First-principles data

corundum (Al₂O₃), (Si_Al + V_Al) complex, charge 0, spin 1, about C1 symmetry, nucleus: Al with 6 O at 1.84 to 1.99 Å, 1.87 Å from the atom with the most spin, mean of 2 alike by PBEsol on HSE06 geometries → quadrupole coupling eQVzz/h of ²⁷Al -1.64 MHz, net spin on the atom (in its Voronoi cell) -0.003 electrons